crystal, space group, system, method, remark, formation energy [eV per atom], expt.
orthorhombic Mo2C, -, -, DFT (LDA), doubtful: it includes the strain energy of another functional's geometry, -0.22, "formation enthalpy = -52.3 kJ/mol, or -0.181 eV/atom (orthorhombic, 298 K)"
rhombohedral Mo2WZr3N6, R3, -, RPBE, doubtful: it includes the strain energy of another functional's geometry, -0.70, -
tetragonal Ni2La3B2N3, I4/mmm, -, DFT-PBEsol, -, -1.12, -
Zr2PtNi, P21/m, -, DFT-PBE, -, -0.77, -
rhombohedral ordered Ge0.75Si0.25, R3m, -, PET-OMat-S (machine-learned potential), -, 0.02, -
ordered GeS0.25Te0.25Se0.5, -, atomically thin sheet, revTPSS, doubtful: it includes the strain energy of another functional's geometry, -0.15, -
Al8Te3Se3S2, Pm, -, r2SCAN+D3(BJ), -, -0.68, -
3C-SiC, F-43m, -, DFT-PBE, doubtful: it includes the strain energy of another functional's geometry, -0.27, "formation enthalpy = -62.7 kJ/mol (3C, 298 K)"